DFT results

Task: estimate the r2SCAN+U+rVV10 result for RbPbMnBr5 (space group C2/c, #15).
Answer: nearest-neighbour Mn–Br distance 2.51 Å, nearest-neighbour Pb–Br distance 2.91 Å and nearest-neighbour Rb–Br distance 3.32 Å

Q: What does r2SCAN+rVV10 give for C4H4O3N2 (space group P-1)?
A: The nearest-neighbour H–O distance is 0.98 Å, the nearest-neighbour H–N distance is 1.03 Å, the nearest-neighbour C–H distance is 1.08 Å and the nearest-neighbour C–O distance is 1.24 Å.